Crystal & Case & Functional & Remark & Out-of-plane polar cation-anion offset in cation plane 2 [Å] & Out-of-plane polar cation-anion offset in cation plane 3 [Å] & Out-of-plane polar cation-anion offset in cation plane 4 [Å] & Out-of-plane polar cation-anion offset in cation plane 5 [Å] & Out-of-plane polar cation-anion offset in cation plane 6 [Å] & Out-of-plane polar cation-anion offset in cation plane 7 [Å] \\
\hline
a shorted capacitor of polar (Pca21) HfO2 (001) between Mo(110) electrodes & 8 cation planes thick, bcc Mo strained to fit the film, abrupt single-domain model, polarization counted from cubic fluorite, polarized from bottom to top, with one O moved from the film's outermost layer into the electrode at the top interface, one per 79 Å², neutral cell, planes counted from the interface that the polarization points away from & r²SCAN+rVV10 & not checked against measurements & 0.27 & 0.29 & 0.29 & 0.29 & 0.30 & 0.30 \\
shorted metal-ferroelectric-metal structure of Pca2_1 Hf$_{0.5}$Zr$_{0.5}$O$_{2}$(001) with Ti-terminated TiN(111) as top and bottom electrodes & 8 cation planes thick, ordered alloy, rock-salt TiN strained to fit the film, abrupt single-domain model, polarization counted from cubic fluorite, polarized from bottom to top, with one added O atom between cation planes 4 and 5 from the bottom, one per 79 Å², neutral cell, planes counted from the interface that the polarization points away from & r²SCAN+rVV10 & not checked against measurements; the added atom left the layer that it was put in; the film became distorted at an interface & 0.26 & 0.27 & 0.27 & 0.28 & 0.28 & 0.17 \\
shorted FeCAP made of (001)-oriented Pca21 Hf$_{0.5}$Zr$_{0.5}$O$_{2}$ and W(110) electrodes & 8 cation planes thick, ordered alloy, bcc W strained to fit the film, abrupt single-domain model, polarization counted from cubic fluorite, with Ru in place of the metal of the electrode's first plane at its top interface, polarized toward the top interface, planes counted from the interface that the polarization points away from & r²SCAN+rVV10 & not checked against measurements; an electrode reconstructed & 0.31 & 0.32 & 0.33 & 0.33 & 0.34 & 0.35 \\
shorted metal-ferroelectric-metal structure of Pca2_1 ZrO$_{2}$(001) with Ti-terminated TiN(111) as top and bottom electrodes & 8 cation planes thick, rock-salt TiN strained to fit the film, abrupt single-domain model, polarization counted from cubic fluorite, with 1/2 O removed for each outermost cation at its top interface, polarized toward the top interface, planes counted from the interface that the polarization points away from & r²SCAN+rVV10 & not checked against measurements & 0.23 & 0.25 & 0.25 & 0.25 & 0.25 & 0.21 \\
shorted FeCAP made of (001)-oriented Pca21 Hf$_{0.5}$Zr$_{0.5}$O$_{2}$ and Au(111) electrodes & 8 cation planes thick, ordered alloy, fcc Au strained to fit the film, abrupt single-domain model, polarization counted from cubic fluorite, polarized from bottom to top, with one O moved from the film's outermost layer into the electrode at the top interface, one per 79 Å², neutral cell, planes counted from the interface that the polarization points away from & r²SCAN+rVV10 & not checked against measurements; an electrode reconstructed; the defect may be spread over several sites & 0.35 & 0.27 & 0.28 & 0.29 & 0.30 & 0.31 \\